DFT results

SrPbZr2O6 in Pmm2 by DFT (PBE) => distance from O to its farthest first-shell neighbor 2.137 angstrom
Pb2Se2VO8Cl in P21, at 2 GPa by r2SCAN meta-GGA => distance from O to its farthest first-shell neighbor 1.966 angstrom, relative volume variation -3.849 %
Sc2PbZrO6 (scandium lead zirconium oxide) in Pmn21, +4.5% strain applied along the [100] axis by DFT (PBE) => distance from O to its farthest first-shell neighbor 2.369 angstrom, avg. transverse strain εT -1.145 %
WVO4 (tungsten vanadium oxide) in Cmmm, +0.5% strain applied along the [010] axis by DFT (PBE) => distance from O to its farthest first-shell neighbor 2.027 angstrom, avg. transverse strain εT -0.086 %
SnGe2SiO8 in P-1 by DFT (PBEsol) => distance from O to its farthest first-shell neighbor 2.055 angstrom
Mg3CdZn2O6 in Cm, -1% biaxial strain in the (001) plane by DFT (PBE) => distance from O to its farthest first-shell neighbor 2.211 angstrom, out-of-plane strain normal to (001) 1.069 %
LaYHf2O7 (lanthanum yttrium hafnium oxide) in Imma, ε_biax = -1% in the (100) plane by DFT (PBEsol) => distance from O to its farthest first-shell neighbor 2.351 angstrom, out-of-plane strain normal to (100) 0.782 %
AuF6O2 in P-1, at 4 gigapascals by r²SCAN+D3(BJ) => distance from O to its farthest first-shell neighbor 1.163 angstrom, relative volume variation -10.24 %
anhydrous magnesium sulfate in Cmcm, +2.4% strain applied along the [010] axis by DFT (PBEsol) => distance from O to its farthest first-shell neighbor 1.508 angstrom, avg. transverse strain εT -0.416 %
GeO8Si2Zr in C2/m, at 2 gigapascals by r2SCAN meta-GGA => distance from O to its farthest first-shell neighbor 2.038 angstrom, relative volume variation -0.737 %
LuScTa2O8 (lutetium scandium tantalum oxide) in P2, ε_biax = +0.8% in the (001) plane by DFT (PBE) => distance from O to its farthest first-shell neighbor 2.291 angstrom, out-of-plane strain normal to (001) -0.661 %
ditantalum pentoxide in Pmm2, ε_biax = -1% in the (001) plane by DFT (PBE) => distance from O to its farthest first-shell neighbor 2.177 angstrom, out-of-plane strain normal to (001) 0.671 %
silicon(IV) oxide in Cc, +3% strain applied along the [010] axis by DFT (PBE) => distance from O to its farthest first-shell neighbor 1.627 angstrom, avg. transverse strain εT -0.087 %
InSc3O6 (indium scandium oxide) in Pm, at 8 gigapascals by r2SCAN meta-GGA => distance from O to its farthest first-shell neighbor 2.266 angstrom, relative volume variation -4.290 %
HfLaNO2 in Pmma, at 9 gigapascals by r2SCAN meta-GGA => distance from O to its farthest first-shell neighbor 2.108 angstrom, relative volume variation -4.283 %
ordered Ba0.5Sr0.5ZrO3 in Amm2, ε_biax = -3% in the (010) plane by DFT (PBE) => distance from O to its farthest first-shell neighbor 2.115 angstrom, out-of-plane strain normal to (010) 2.121 %